Computed values

## boron nitride (P-6m2), -4.5% (0001) biaxial strain, out-of-plane dimension fixed
LDA results
strain energy: 141.5 meV/atom
avg. in-plane stress (+ = tension): -66.31 GPa

## Al2PSb (P-4m2)
GGA-PBEsol results
stiffness matrix element C13: 50.64 GPa
stiffness matrix element C33: 99.54 GPa
stiffness matrix element C44: 44.86 GPa
Poisson's ratio (Hill): 0.275
empirically predicted hardness HV: 5.384 GPa
longitudinal acoustic velocity (polycrystalline average): 5.734 km s⁻¹

## GaAlPSb (Pmm2), -3.6% uniaxial strain along [010]
GGA-PBEsol results
Hill-averaged shear modulus GH: 35.75 GPa
Young's modulus (Voigt–Reuss–Hill average): 91.88 GPa
strain energy: 11.06 meV/atom
applied uniaxial stress (σ > 0 for tension): -4.017 GPa
Poisson's ratio (Hill): 0.285
longitudinal acoustic velocity (polycrystalline average): 5.231 km s⁻¹

## Cd2HgSSe2 (I-4m2)
GGA-PBEsol results
remark: doubtful: the gap is so narrow that the bands may be crossed or inverted
computed Eg: 0.03 eV